B1 Ca2 F1 N2 in Pnma; r2SCAN; high-frequency dielectric constant ε_∞ 3.47; ionic contribution to the dielectric constant 6.34; refractive index 1.86; birefringence magnitude 0.164; sub-bandgap reflectance 0.091; electronic polarizability volume 8.94 Å³ per formula unit
Na₂CS₃ (sodium trithiocarbonate) in C2/c, electron transport; r²SCAN + SOC; peak τ-scaled power factor σS²/τ at 300 K 8.7 ×10¹⁰ W/(m K² s); peak τ-scaled power factor σS²/τ at 600 K 19 ×10¹⁰ W/(m K² s); peak τ-scaled power factor σS²/τ at 900 K 28 ×10¹⁰ W/(m K² s)